Computed values

crystal, symmetry, method, result
PdRh9Mn2, "P4/mmm, No. 123", r2SCAN, "electrons per atom (filled shells, Mn 3d) 5.5; band centre from the Fermi level (filled shells, Mn 3d) -2.89 eV; electrons per atom (filled shells, Rh 4d) 8.2; band centre from the Fermi level (filled shells, Rh 4d) -2.84 eV; electrons per atom (filled shells, Pd 4d) 9.1; band centre from the Fermi level (filled shells, Pd 4d) -3.62 eV"
GaMoRu2, "P4/mmm, No. 123", r2SCAN, "electrons per atom (filled shells, Ru 4d) 7.3; band centre from the Fermi level (filled shells, Ru 4d) -2.94 eV; electrons per atom (filled shells, Mo 4d) 5.0; band centre from the Fermi level (filled shells, Mo 4d) -3.17 eV; electrons per atom (filled shells, Ga 4s) 1.0; band centre from the Fermi level (filled shells, Ga 4s) -7.87 eV"